ordered GaP₀.₅As₀.₅ (Cm, no. 8) by PBE -> mean distance from the Ga site to its 4 nearest neighbours 2.436 Å